DFT results

compound  symmetry  system  functional  remark  calculated band gap [eV]  measured
MoPd2NiGe2  P-4m2  -2.4% biaxial strain in the (100) plane  DFT-PBEsol  -  0.0  -
intermetallic SnPb7  Pmm2, no. 25  -  DFT-PBE  -  0.0  -
C  Fd-3m  -  WC  -  4.0  band gap 5.5 eV (diamond, 298 K)
barium titanium lead oxide (Ba2TiPbO6)  Amm2, no. 38  ε_biax = +3% in the (001) plane  DFT (r2SCAN)  -  0.6  -
zinc aluminum sulfide (ZnAl2S4)  -  sheet  HSEsol  -  0.0  -
arsenopyrite FeAsS  -  ε_biax = -2% in the (100) plane  DFT (LDA)  doubtful: the k-points may have missed a band edge, or a crossing of bands  0.8  unstrained FeAsS (P21/c): band gap 0.78 eV
Al2TaNbN4O2  P1  -  HSE03  -  3.7  -
molybdenum selenide (MoSe2)  -  sheet  revPBE  -  1.4  -
CuAu-ordered GaInSb2  P-4m2, no. 115  (001) in-plane biaxial strain of +2%, no out-of-plane cell relaxation  DFT-PBEsol  -  0.0  unstrained Ga0.5In0.5Sb (alloy, F-43m): band gap 0.43 eV
indium phosphide (InP)  -  -  DFT (r2SCAN)  -  1.1  band gap 1.34 eV (zincblende, 300 K)
GaAl2PAs2  P3m1  -  HSEsol  -  1.9  -
LiFeF4  I41/amd  -  r²SCANh  not the ground state  3.5  -